First-principles data

Q: What does DFT-PBE give for Co4Cu3 (P3m1) (+4.5% shear strain between [1-100] and [11-20])?
A: The net magnetic moment μ is 0.9 μB/atom.

Q: What does DFT (LDA) give for Mn2AsCl (P-6m2)?
A: The net magnetic moment μ is 0.0 μB/atom.

Task: estimate the DFT (r2SCAN) result for Sr2ScNiO5 (Ima2).
Answer: net magnetic moment μ 0.0 μB/atom

Q: What does PBE+U give for Sn3NiBa5O12 (P31m)?
A: The net magnetic moment μ is 0.1 μB/atom.

Q: What does DFT-PBEsol give for Ni2FeMn (Imm2) (+1% biaxial strain in the (001) plane)?
A: The net magnetic moment μ is 0.0 μB/atom.

Q: What does DFT (LDA) give for PtVS4 (P2/m) (at 0.5 GPa)?
A: The net magnetic moment μ is 0.2 μB/atom.

Task: estimate the vdW-DF2 result for Cr2SrBaO6 (Fm-3m) (+3% biaxial strain in the (001) plane).
Answer: net magnetic moment μ 0.0 μB/atom

Q: What does WC give for a 2D sheet of NiO (-2.4% uniaxial strain in its plane, at right angles to a shortest lattice vector)?
A: The net magnetic moment μ is 0.5 μB/atom.